Calculated properties

* the reaction CH2CNH* → CH2CN* + H* on Ni/Si-terminated NiSi(010) (axes b < a < c): RPBE//rev-vdW-DF2 (remark: not checked against measurements) reaction energy (each species adsorbed separately) 0.43 eV
* Si0.5Ge0.5(100)-(2×1), with one F on each dimer atom, etch step H(g) → H (on the site's neighbour Si), with the surface's Ge-Si parted (the first reaction of H• near the Si-Si back bond of (*GeF)(*Si)2SiF), near the site: one Si that starts bonded to Si at 2.35, Ge at 2.40, Ge at 2.40 and Ge at 2.40 Å, 1.22 nm² cell: r2SCAN+rVV10 (remark: not checked against measurements; one random arrangement of the alloy) reaction energy (from the separated reactants to the product) -1.25 eV
* dissociation of adsorbed SiCl2CH3 into adsorbed CH3 and SiCl2 on Si/Ti-terminated C54-TiSi2(131) (axis setting a < b < c): optB88-vdW//rev-vdW-DF2 (remark: not checked against measurements) reaction energy (each species adsorbed separately) 0.03 eV
* silicon (100) surface in the 2×1 reconstruction with one hydrogen atom at each end of every dimer, etch step (*Si)2(*SiH)SiF + HF(g) + H2O(g) → (*Si)(*SiH)SiF2 + *SiH + H2O(g) (HF breaking the Si-Si back bond, with H2O as the proton's relay; doped with P; P in place of a subsurface Si, two bonds from the site), computational cell spanning 1.18 nm² in the surface plane: RPBE//r2SCAN+rVV10 (remark: not checked against measurements; a state is metallic, and so sensitive to the k-mesh; for very heavy doping, and the dopant's effect is uncertain by about 0.1 eV) reaction energy (from the separated reactants to the separated products) 0.14 eV, reaction energy (from the separated reactants to the adsorbed products, before desorption) 0.14 eV
* HCHO* → HCO* + H* on Ru(0001) with 2.9 trimethylenemethane units per nm² preadsorbed, 1.02 nm² cell, tmm: trimethylenemethane: optB88-vdW//rev-vdW-DF2 (remark: not checked against measurements; an adsorbed state may be short-lived) reaction energy (each species adsorbed separately) -0.22 eV
* reaction AlI4* → AlI3* + I* on Al-terminated D023-ZrAl3(110): rev-vdW-DF2 (remark: this method puts whole depositions too far uphill) reaction energy (each species adsorbed separately) -1.34 eV
* otherwise unpassivated InN(10-10) surface, reaction Ga(C2H5)3(g) + NH2* → NH(Ga(C2H5)2)* + C2H6(g) (exchange with a surface group; the two bonds swap partners) at a surface In atom, neighbouring N site occupied by H, cell area 1.61 nm²: HSE06-D3(BJ)//r2SCAN+rVV10 (remark: not checked against measurements; other bonds change too; the surface rearranged as it relaxed) reaction energy (from the separated reactants to the separated products) -0.06 eV, reaction energy (from the separated reactants to the adsorbed products, before desorption) -0.55 eV, desorption energy of the gaseous product 0.49 eV
* CO2(ads) → CO(ads) + O(ads) on the Rh(100) surface: r2SCAN+rVV10//rev-vdW-DF2 (remark: not checked against measurements) reaction energy (each species adsorbed separately) -0.67 eV
* MgSiO3 (amorphous), reaction Si-O + HCl → Si-Cl + H-O of one molecule with one Si-O bond, minimum over the sampled bonds of this type: r2SCAN+rVV10 (remark: this method missed its lab check on reaction energies; a learned potential made the glass; the search is unsure in glasses with a metal) reaction energy (from the free gas and the empty glass, negative if favourable) 0.15 eV
* La2Si2O7 (amorphous), reaction La-O + HBr → La-Br + H-O of one molecule with one La-O bond, minimum over the sampled bonds of this type: PBE0-D3(BJ) on r2SCAN+rVV10 geometries (remark: the same calculation in r2SCAN+rVV10 missed its lab check on reaction energies; a learned potential made the glass; the search is unsure in glasses with a metal; the attacked bond doesn't fully break) reaction energy (from the free gas and the empty glass, negative if favourable) -2.04 eV
* dried amorphous SiO2, with strained, exposed Si and 1.4 free OH per nm², reaction O-H* + InMe3 → O-InMe2* + CH4 (first ligand exchange), calculated in a cell of 1.45 square nanometers: r2SCAN+rVV10 (remark: not checked against measurements; one patch of a glass that a learned potential made) reaction energy (from the separated reactants to the separated products) -1.72 eV, reaction energy (from the separated reactants to the adsorbed products, before desorption) -1.88 eV, desorption energy of the gaseous product 0.16 eV
* splitting of adsorbed SiH2Cl2 into adsorbed SiHCl2 and one hydrogen adatom on Si-terminated Mo3Si(110) with silicon predeposited at an areal density of 8.9 atoms/nm², 1.35 nm² of surface per periodic cell: RPBE//rev-vdW-DF2 (remark: not checked against measurements) reaction energy (each species adsorbed separately) -0.88 eV
* cyclo[C(CH2CH3)(O)CHCCHCH]_ads → cyclo[C(CH2CH3)(O)CHCCCH]_ads + H_ads at the iridium (100) surface: rev-vdW-DF2 (remark: not checked against measurements) reaction energy (each species adsorbed separately) -0.08 eV
* reaction Al(N(CH3)2)* → Al* + N(CH3)2* on Al/Cu-terminated η2-CuAl(001) (axes b < c < a): rev-vdW-DF2 (remark: this method puts whole depositions too far uphill) reaction energy (each species adsorbed separately) 0.25 eV
* CH3C(CH3)NCHCHN_ads → CH3C(CH2)NCHCHN_ads + H_ads on aluminum-terminated NiAl(100): rev-vdW-DF2 (remark: not checked against measurements) reaction energy (each species adsorbed separately) -0.45 eV
* reaction Ta((CH3)3CN)(N(CH3)2)2(NH2)* → Ta((CH3)3CN)(N(CH3)2)(NH2)* + N(CH3)2* on N-terminated ε-TaN(10-11): optB88-vdW//rev-vdW-DF2 (remark: this method puts whole depositions too far uphill) reaction energy (each species adsorbed separately) -0.92 eV